{"formula": "Pm-3m TmTl(110) on Pnma CaTiO3(100)", "xc": "r2SCAN+rVV10", "closest atomic contact across the interface [Å]": 2.19, "dipole potential step across the interface [eV]": 0.00410}
{"formula": "TaN (10-11) [P-62m] on top of Li2Te (111)", "xc": "r2SCAN+rVV10", "closest atomic contact across the interface [Å]": 1.96, "dipole potential step across the interface [eV]": 1.31}
{"formula": "TaP (101) on top of AlN (10-10)", "xc": "r2SCAN+rVV10", "closest atomic contact across the interface [Å]": 1.83, "dipole potential step across the interface [eV]": 1.23}
{"formula": "RuAl (110) on top of cubic ZnS (110)", "xc": "r2SCAN+rVV10", "closest atomic contact across the interface [Å]": 2.32, "dipole potential step across the interface [eV]": 0.325}
{"formula": "CuSe2 (010) on top of MgI2 (0001)", "xc": "r2SCAN+rVV10", "closest atomic contact across the interface [Å]": 3.77, "dipole potential step across the interface [eV]": 0.199}
{"formula": "Mo2B (101) on top of AlN (11-20)", "xc": "r2SCAN+rVV10", "closest atomic contact across the interface [Å]": 1.57, "dipole potential step across the interface [eV]": 0.544}
{"formula": "NbAs (001) on top of In2O3 (100)", "xc": "r2SCAN+rVV10", "closest atomic contact across the interface [Å]": 1.86}
{"formula": "P63/mmc ZrNi3(10-10) on P63/m Si3N4(10-10)", "xc": "r2SCAN+rVV10", "closest atomic contact across the interface [Å]": 2.05, "dipole potential step across the interface [eV]": -1.45}
{"formula": "Fm-3m NbC(100) on P63/mmc AuSn(10-11)", "xc": "r2SCAN+rVV10", "closest atomic contact across the interface [Å]": 2.15}
{"formula": "Pm-3m PrCd(110) on F-43m BP(110)", "xc": "r2SCAN+rVV10", "closest atomic contact across the interface [Å]": 2.50, "dipole potential step across the interface [eV]": -1.98}
{"formula": "TiH2 (101) on top of AlN (11-20)", "xc": "r2SCAN+rVV10", "closest atomic contact across the interface [Å]": 1.70, "dipole potential step across the interface [eV]": 0.376}
{"formula": "Pm-3m YPt3(110) on Pnma Bi2S3(100)", "xc": "r2SCAN+rVV10", "closest atomic contact across the interface [Å]": 2.23, "dipole potential step across the interface [eV]": 0.423}
{"formula": "KCl (100) on top of BaAu2O4 (112)", "xc": "r2SCAN+rVV10", "closest atomic contact across the interface [Å]": 2.34}
{"formula": "Nb3Te4 (11-20) on top of BaSi2O5 (100)", "xc": "r2SCAN+rVV10", "closest atomic contact across the interface [Å]": 3.37, "dipole potential step across the interface [eV]": 0.413}
{"formula": "Ti8C5 (01-15) on top of AlGaN2 (010) [wurtzite (10-10)], fit 2", "xc": "r2SCAN+rVV10", "closest atomic contact across the interface [Å]": 2.03}
{"formula": "Nd (0001) on top of AlN (0001)B, fit 3", "xc": "r2SCAN+rVV10", "closest atomic contact across the interface [Å]": 2.42}
{"formula": "PtGe2 (101) on top of cubic C (100), fit 3", "xc": "r2SCAN+rVV10", "closest atomic contact across the interface [Å]": 1.95}
{"formula": "Pnma Cr3C2(100) on R-3m CuAlO2(01-12)", "xc": "r2SCAN+rVV10", "closest atomic contact across the interface [Å]": 1.98, "dipole potential step across the interface [eV]": 0.141}
{"formula": "YH2 (110) on top of MgO (100)", "xc": "r2SCAN+rVV10", "closest atomic contact across the interface [Å]": 2.42, "dipole potential step across the interface [eV]": 0.227}
{"formula": "Fm-3m KF(100) on R-3c LaAlO3(01-12)", "xc": "r2SCAN+rVV10", "closest atomic contact across the interface [Å]": 2.54}
{"formula": "P63/mmc Os(0001) on P-3m1 Mg3Sb2(0001)", "xc": "r2SCAN+rVV10", "closest atomic contact across the interface [Å]": 2.78, "dipole potential step across the interface [eV]": 2.78}
{"formula": "In (101) on top of Ge (100)", "xc": "r2SCAN+rVV10", "closest atomic contact across the interface [Å]": 2.73, "dipole potential step across the interface [eV]": -0.414}
{"formula": "TiN (100) on top of GaP (110)", "xc": "r2SCAN+rVV10", "closest atomic contact across the interface [Å]": 2.63, "dipole potential step across the interface [eV]": -1.65}
{"formula": "Fm-3m Ir(111) on F-43m CdS(111)A", "xc": "r2SCAN+rVV10", "closest atomic contact across the interface [Å]": 2.24, "dipole potential step across the interface [eV]": -0.0413}